Computed values

r2SCAN+rVV10 predicts that the etch step (*Si)2(*SiH)SiF + HCl(g) → (*Si)2SiClF + *SiH2 (HCl breaking the Si-Si dimer bond) on Si(100)-(2×1) slab fully H-capped at the dimers, one H per dimer atom (surface unit cell of 1.18 nm²) has a Si-Cl distance at the transition state (a bond that the reaction forms) of 3.04 Å, a Si-H distance at the transition state (a bond that the reaction forms) of 1.72 Å, a Cl-H distance at the transition state (a bond that the reaction breaks) of 1.85 Å, a Si-Si distance at the transition state (a bond that the reaction breaks) of 2.92 Å and a lower bound on the transition state's imaginary frequency of 634 cm-1.